Computed values

When neutral Li on the Pb site (Li(Pb)) in Li₃Pb (Fm3̄m, #225) (Pb-rich environment, 32 atoms per supercell) is calculated with DFT-PBEsol, the E_form is 1.56 eV.
When a neutral As vacancy (V(As)) (next to 2 Ga and 2 In) in ordered In₀.₂₅Ga₀.₅Al₀.₂₅As (P4̄m2, #115) (64-atom supercell, elemental reference states) is calculated with DFT-PBEsol, the E_form is 2.46 eV.
We ran DFT-PBE on a neutral Au vacancy (next to 9 Au and 3 Sb) in Au5Sb (R32) (24-atom cell, Sb-rich) (remark: doubtful: it includes the strain energy of another functional's geometry) and found that its E_form is 0.29 eV.
When a neutral native Nb interstitial (Nbᵢ) in NbSiC₂ (P6₃mc, #186) (32-atom supercell, elemental reference states) is calculated with DFT-PBEsol, the E_form is 1.44 eV.
When a neutral F vacancy (V(F)) in chromium(III) fluoride (R3̄c, #167) (F-rich environment, 32 atoms per supercell) is calculated with DFT (LDA) (remark: doubtful: it includes the strain energy of another functional's geometry), the E_form is 5.11 eV.
We ran PET-OMat-S (machine-learned potential) on a neutral Zn vacancy (V(Zn)) (site 1 of 2) in BeZn₂S₃ (P3m1, #156) (24-atom supercell, elemental reference states) and found that its E_form is 3.86 eV.
We ran PET-OMat-S (machine-learned potential) on a neutral Pb vacancy (V(Pb)) in B1 lead sulfide (S-rich environment, 32 atoms per supercell) and found that its E_form is 1.01 eV.
We ran PET-OMat-S (machine-learned potential) on a neutral Ga vacancy (V(Ga)) (site 1 of 2) in InGa₂Al₃N₆ (P1, #1) (24-atom supercell, elemental reference states) and found that its E_form is 6.96 eV.
When a neutral native Bi interstitial (Biᵢ) in bismuth oxyselenide (I4/mmm, #139) (25-atom supercell, elemental reference states) is calculated with DFT (LDA) (remark: doubtful: it includes the strain energy of another functional's geometry), the E_form is 5.45 eV.
When a neutral Ni vacancy (V(Ni)) in PdNiSi₂ (Pmn2₁, #31) (32-atom supercell, elemental reference states) is calculated with DFT (r2SCAN) (remark: doubtful: it includes the strain energy of another functional's geometry), the E_form is 2.03 eV.
We ran DFT (LDA) on a neutral native Ga interstitial (Gaᵢ) in beta-gallium(III) selenide (Cc, #9) (Se-rich environment, 30 atoms per supercell) (remark: doubtful: it includes the strain energy of another functional's geometry) and found that its E_form is 2.86 eV.
We ran PET-OMat-S (machine-learned potential) on a neutral Ti vacancy (V(Ti)) in WTiC₂ (P6̄m2, #187) (32-atom supercell, elemental reference states) and found that its E_form is 5.08 eV.